Computed values

Within HSE06 hybrid DFT, carbon replacing nitrogen next to a nitrogen-site vacancy (CN–VN) in beta-Si₃N₄ (charge +1, spin 1/2, on the N site with 3 Si at a mean 1.74 Å and the N site with 3 Si at a mean 1.74 Å, about C1 symmetry, nucleus: N with 3 Si at 1.72 to 1.74 Å, 2.8 Å from the atom with the most spin) (remark: this charge is never the stable one) is found to have an a_iso(¹⁴N) of 6.66 MHz, a ¹⁴N anisotropic hyperfine constant b (A∥ = a + 2b) of 1.45 MHz, a ¹⁴N nuclear quadrupole coupling constant of -2.12 MHz, an asymmetry parameter η of 0.31, an atomic spin population (Voronoi partitioning) of 0.026 electrons and a spin-up minus spin-down s occupation in the atom's PAW sphere of 0.003 electrons.